Computed values

layered hexagonal (held flat) AlN with Zn on 16.7% of the cation sites and Hf on 16.7% of the cation sites, clamped to the wurtzite phase's (0001) plane at 0% biaxial strain, one quasi-random Al32Zn8Hf8N48 cell
functional: HSE06 on r²SCAN+rVV10 geometries
remark: this method missed its lab check
calculated bandgap (counting any defect levels): 2.16 eV

the gas-phase dissociative electron attachment e⁻ + Ru(acac)2(cod) → Ru(acac)(cod)⁻ + acac, acac: acetylacetonato, cod: 1,5-cyclooctadiene
functional: ωB97M-V//ωB97X-D3(BJ)
remark: not checked against measurements
reaction threshold energy from thermochemistry at 0 K: 1.92 eV

nitrogen atom on ruthenium (0001) at a MeCp precoverage of 1.9 per nm², in-plane cell area 1.59 nm²
functional: optB88-vdW//rev-vdW-DF2
remark: the same calculation in rev-vdW-DF2 missed its lab check on clean surfaces; the clean surface's cell may differ in width
ΔE_ads relative to the clean surface (positive = weaker adsorption): -0.02 eV

amorphous In-Ga-Zn-O (In:Ga:Zn = 1:1:4), O atom (neighbours Zn at 1.96 Å (which has 4 O), Zn at 2.00 Å (4 O), In at 2.13 Å (5 O), In at 2.19 Å (5 O)), pristine, quenched model 5, 1 eV broadening, energies calibrated against the measured ZnO peak
functional: LAK with a full core hole on r²SCAN geometries
remark: such values missed their lab check; a learned potential made the glass
rising-edge energy at 0.25 Mb in the O K-edge absorption spectrum: 531.73 eV
spectral centroid Ec of the oxygen K-edge absorption in the range 528 to 548 eV: 538.46 eV
energy of the 1st of 3 peaks in the oxygen K-edge X-ray absorption spectrum: 533.9 eV
position of the 2nd of 3 oxygen K-edge absorption peaks: 538.3 eV
oxygen K-edge NEXAFS peak position (3rd peak out of 3): 545.8 eV

1T-TiS2 monolayer, free-standing, with one top-side S point vacancy and one Sn atom
functional: rev-vdW-DF2 on r²SCAN+rVV10 geometries
remark: not checked against measurements
out-of-plane migration barrier through the layer, starting at the deepest site: 3.17 eV

cation-codoped polar orthorhombic Hf0.5Zr0.5O2 containing Sc (9.38% of cation sites) and V (9.38% of cation sites), fully relaxed, one Hf13Zr13Sc3V3O64 special quasirandom structure (SQS), single-domain, x_1 along the long axis and x_3 along P, with P referenced to fluorite
functional: r²SCAN+rVV10
remark: not checked against measurements
stiffness coefficient C44: 74 GPa
stiffness coefficient C55: 30 GPa
stiffness coefficient C66: 70 GPa

reaction Ir(EtCp)(chd)* → Ir(cyclo[CH2CHCHCHCHCH])(EtCp)* + H* on Ir(211) precovered with 7.7 CO per nm², 1.82 nm² cell, chd: 1,3-cyclohexadiene
functional: RPBE//rev-vdW-DF2
remark: an adsorbate's ring lies on the surface, and has nearly left its metal; the reactant is unbound in this method, so this means little
activation barrier relative to the adsorbed reactant: 0.61 eV

α-Al2O3 (space group R-3c), Pd on Al's site, charge 0, spin 1/2, about C1 symmetry, nucleus: Pd with 6 O at 1.98 to 2.14 Å, part of the defect and with the most spin
functional: DD-PBE0 on HSE06 geometries
remark: transition-metal guests' couplings missed their lab check; the orbital term is left out, and may be large
anisotropic hyperfine parameter b for ¹⁰⁵Pd (A∥ = a + 2b): -40.3 MHz

unsupported 6-cation-layer slab model of the rutile (P42/mnm) TiO2 (100) surface, 1 O per face swapped for 2 Cl each, both faces, 2×2 cell of area 54 Å²
functional: r²SCAN+rVV10
remark: not checked against measurements
interlayer relaxation between cation layers 1 and 2 relative to the bulk (numbered from the surface, averaged over both faces): -0.7 %
interlayer relaxation between cation layers 2 and 3 relative to the bulk (numbered from the surface, averaged over both faces): 1.9 %
interlayer relaxation between cation layers 3 and 4 relative to the bulk (numbered from the surface, averaged over both faces): -0.4 %

wurtzite-structure AlN containing 16.7 at.% calcium and 16.7 at.% silicon relative to total cations, -2% biaxially strained (0001) film, disorder represented by a single Al32Ca8Si8N48 SQS, concerted polarization flip through the flat-layered hexagonal structure
functional: r²SCAN+rVV10
remark: not checked against measurements
polarization reversal barrier: 585.6 meV per formula unit
energy of the switched state relative to the initial state, with the dopant sites unchanged: -10.5 meV per formula unit
spontaneous polarisation along c, taken as half the switched charge: 136.7 μC/cm2

cation-codoped polar orthorhombic Hf0.5Zr0.5O2 containing Sr (3.12% of cation sites) and W (3.12% of cation sites), 0 GPa, one Hf15Zr15SrWO64 quasirandom supercell, spatially uniform +P to −P switching, cross-plane oxygen motion through Pbcm
functional: DFT-LDA
remark: not checked against measurements
polarization reversal barrier: 140.1 meV per formula unit
energy of the switched state relative to the initial state, with the dopant sites unchanged: 1.2 meV per formula unit
spontaneous polarisation along c, taken as half the switched charge: 67.0 μC/cm2

fluorinated monoclinic HfO2(-111), with 18.3 F per nm², C atom (bonded to H and 2 C; one of 3 alike) of intact adsorbed pyridine, coverage 0.76 per nm²
functional: HSE06 ΔSCF on r²SCAN+rVV10 geometries
remark: not checked against measurements; the surface is metastable, as it has a lower form; a bond of the surface opens
shift in C 1s binding energy relative to C with H and 2 C neighbours in gas-phase pyridine, averaged over 3 such atoms: 0.60 eV

diamond cubic Si, substitutional Pt impurity complexed with a substitutional Te impurity (Pt_Si–Te_Si), lowest-energy structure taken separately for each charge
functional: DD-r²SCAN
remark: the spin is unsure
lowest principal elastic dipole moment at charge 0 (positive sign: defect expands the lattice): -3.4 eV
middle principal value of the elastic dipole tensor Pij at q = 0 (positive = expands the crystal): 11.9 eV
largest eigenvalue of the defect force-dipole tensor at charge 0 (positive when the defect expands the lattice): 12.1 eV

SiH2Cl2 adsorbed on Si-terminated CoSi2(111) carrying 3.4 preadsorbed C2H5C5H4 per nm², in-plane cell area 1.49 nm²
functional: rev-vdW-DF2
remark: the layer has a lower arrangement that the search missed
total net Bader charge summed over the adsorbate atoms: -0.01 e
ΔΦ_ads: 0.30 eV
largest harmonic frequency of the adsorbed species: 2246 cm⁻¹

a-In-Ga-O (cation ratio In:Ga = 1:2), Ga atom (bonded to 6 O; 2.57 Å from the defect) at interstitial H (charge -1; as a hydroxyl; nearest metals Ga at 2.5 Å, Ga at 2.6 Å, In at 2.9 Å, In at 3.1 Å and Ga at 3.3 Å)
functional: DFT (r2SCAN)
remark: such values missed their lab check; a learned potential made the glass; it may ionize in a larger cell; metals trap two of the electrons, and in HSE06 such forms are almost never as stable as charge +1
⁷¹Ga quadrupolar coupling constant C_Q: -11.7 MHz
quadrupole asymmetry parameter η: 0.76

a Si dangling bond (backed by two O and one Si) near the interface of SiO2 on Si(001) (model 2), 0.9 Å into the amorphous SiO2 from interface 1, total charge 0, reaction: Si-F + H2O → Si-OH + HF
functional: hybrid DFT (HSE06)
remark: one path at one site in one model; not checked against measurements
reactant-state energy measured from the neutral passivated site and a gas-phase H2O molecule at infinite separation: -0.08 eV
ETS − [E(neutral passivated site) + E(H2O, gas)]: 1.34 eV